Simulation summary

When an atomic Cl adsorbate on the Si termination of CoSi2(111) after preadsorption of I to an areal density of 6.3 atoms/nm² (1.12 nm² cell) is calculated with rev-vdW-DF2 (remark: this method missed its lab check on clean surfaces; the layer has a lower arrangement that the search missed), the E_ads (negative if bound) is -3.09 eV and the change in adsorption energy relative to the clean surface (positive = weaker binding) is 0.13 eV.
When SiMe3(NHSiMe3) adsorbed on hydroxylated monoclinic HfO2(001), with 7.6 bridging OH per nm² (coverage 0.95 per nm², intact) is calculated with r²SCAN+rVV10 (remark: not checked against measurements), the adsorption energy E_ads (negative = exothermic) is -1.03 eV.